Simulation summary

1. W_2 cluster on α-cristobalite SiO₂(101) functionalized with F at 4.9 per nm², lowest form found, unreacted with the surface: rev-vdW-DF2 (remark: the same calculation in r2SCAN+rVV10 missed its lab check; rests on an intact structure that is metastable against reacting with the surface; the flat form isn't level) binding energy per atom relative to isolated adatoms (positive = bound) 2.89 eV, detachment energy of one atom to an isolated adatom 5.77 eV, formation energy per atom with respect to bulk metal 5.62 eV, energy released per atom on forming the adsorbed cluster from free gas-phase atoms (positive if exothermic) 3.11 eV
2. 2-atom Cu cluster on Si(100)-(2×1):H with one H on each dimer atom, lowest form found, unreacted with the surface: r²SCAN+rVV10 (remark: this method missed its lab check; an atom lies within the surface; includes the cost of raising sunken adatoms to the surface) binding energy per atom relative to isolated adatoms (positive = bound) 0.31 eV, detachment energy of one atom to an isolated adatom 0.62 eV